First-principles data

At the PET-MAD-S 1.6 (machine-learned potential) level, the MgIn2Ga2 (1 0 0) surface [P4/mbm, no. 127] (7.2 Å thick) shows a γ_surf of 0.55 J m⁻².
According to r²SCAN, the (11-20) surface of RuPtAl4 [R-3m] (8.3 Å film) has a γ_surf of 1.44 J m⁻².
According to SevenNet-l3i5 (machine-learned potential), the (100) surface of La3AlO [Cmcm] (3.8 Å film) has a γ_surf of 0.46 J m⁻².
According to AM05, the PdNi3GeSi (11-20) surface [P3m1, no. 156] (5.9 Å thick) (remark: doubtful: it includes the strain energy of another functional's geometry) has a γ_surf of 1.92 J m⁻².
At the r²SCAN level, the Ge4C (11-20) surface [R-3m, no. 166] (7.4 Å thick) shows a γ_surf of 0.82 J m⁻².
At the r2SCAN+SOC level, the (010) surface of ScHf2Zr3N6 [C2/m] (9.6 Å film) (remark: doubtful: it includes the strain energy of another functional's geometry) shows a γ_surf of 3.04 J m⁻².
According to GGA-PBEsol, the (110) surface of CdSnBi2 [I-42d] (4.7 Å film) has a γ_surf of 0.32 J m⁻².
At the optPBE-vdW level, the InGa2B2Sb5 (11-20) surface [R3m, no. 160] (8.2 Å thick) (remark: doubtful: it includes the strain energy of another functional's geometry) shows a γ_surf of 0.35 J m⁻².
At the EAM (force field) level, the (001) surface of AgAl [Fd-3m] (8.0 Å film) shows a γ_surf of 1.01 J m⁻².
At the SevenNet-l3i5 (machine-learned potential) level, the MgHg2ZnS4 (11-20) surface [R3m, no. 160] (10.1 Å thick) shows a γ_surf of 0.28 J m⁻².
According to SCAN+rVV10, the AlB2 (10-11) surface [P6/mmm, no. 191] (18.3 Å thick) (remark: doubtful: it includes the strain energy of another functional's geometry) has a γ_surf of 1.75 J m⁻².
At the r2SCAN+D3(BJ)+SOC level, the ZrTa8Nb2 (0 0 1) surface [C2/m, no. 12] (21.4 Å thick) (remark: doubtful: it includes the strain energy of another functional's geometry) shows a γ_surf of 3.13 J m⁻².
At the r²SCAN level, the AgGa3Al (10-10) surface [P6_3mc, no. 186] (10.2 Å thick) (remark: doubtful: it includes the strain energy of another functional's geometry) shows a γ_surf of 0.65 J m⁻².
At the optB88-vdW level, the Cs4ZnAs2 (11-20) surface [R-3m, no. 166] (12.3 Å thick) (remark: doubtful: it includes the strain energy of another functional's geometry) shows a γ_surf of 0.34 J m⁻².
According to GGA-PBEsol, the Ni8Cu (1 1 0) surface [I4/mmm, no. 139] (10.4 Å thick) has a γ_surf of 2.67 J m⁻².
At the r²SCAN level, the (11-20) surface of In5NP3As [R3m] (6.1 Å film) shows a γ_surf of 0.65 J m⁻².
According to GGA-PBEsol, the (11-20) surface of BaAgBi [P63/mmc] (4.9 Å film) has a γ_surf of 0.64 J m⁻².
At the PET-OMat-S (machine-learned potential) level, the NbW2AlN4 (11-20) surface [P3m1, no. 156] (6.0 Å thick) shows a γ_surf of 1.22 J m⁻².
According to HSE06, the (11-20) surface of Mg2Pd4In3 [P-3m1] (9.1 Å film) (remark: doubtful: it includes the strain energy of another functional's geometry) has a γ_surf of 0.90 J m⁻².
At the GGA-PBEsol level, the Hf2MnRh (1 1 0) surface [Fm-3m, no. 225] (9.0 Å thick) shows a γ_surf of 2.31 J m⁻².
According to HSE06, the Y3Ni2Si2 (1 0 0) surface [Immm, no. 71] (8.0 Å thick) (remark: doubtful: it includes the strain energy of another functional's geometry) has a γ_surf of 1.57 J m⁻².
According to HSEsol, the SrCaSn (1 1 0) surface [F-43m, no. 216] (10.9 Å thick) (remark: doubtful: it includes the strain energy of another functional's geometry) has a γ_surf of 0.60 J m⁻².
According to PET-OMAD-S (machine-learned potential), the Ba3Au4Cu2 (1 1 0) surface [C2/m, no. 12] (8.5 Å thick) has a γ_surf of 0.68 J m⁻².
At the MACE-MPA-0 (machine-learned potential) level, the (100) surface of In3Sn [I4/mmm] (9.4 Å film) shows a γ_surf of 0.34 J m⁻².
At the r2SCAN+SOC level, the TaAl (1 0 1) surface [I4_1/amd, no. 141] (10.7 Å thick) (remark: doubtful: it includes the strain energy of another functional's geometry) shows a γ_surf of 2.19 J m⁻².
At the r²SCAN level, the PbCd3Se2Te2 (0 1 0) surface [Amm2, no. 38] (5.0 Å thick) shows a γ_surf of 0.34 J m⁻².
According to r²SCAN, the CrB-type SrGe (0 0 1) surface (6.2 Å thick) has a γ_surf of 0.74 J m⁻².
According to r²SCAN, the (100) surface of Nb3MoCN2 [Immm] (10.9 Å film) has a γ_surf of 1.70 J m⁻².
At the HSE06 level, the Ni3GeSe4 (1 0 0) surface [I-42m, no. 121] (10.7 Å thick) (remark: doubtful: it includes the strain energy of another functional's geometry) shows a γ_surf of 0.45 J m⁻².
According to r²SCAN, the RaAg2SiSe4 (0 0 1) surface [I222, no. 23] (8.4 Å thick) has a γ_surf of 0.30 J m⁻².
According to LDA, the KLiS (1 0 0) surface [P4/nmm, no. 129] (4.3 Å thick) (remark: doubtful: it includes the strain energy of another functional's geometry) has a γ_surf of 0.53 J m⁻².
According to GGA-PBEsol, the CsCuCoS2 (1 0 0) surface [I-4m2, no. 119] (3.8 Å thick) has a γ_surf of 0.39 J m⁻².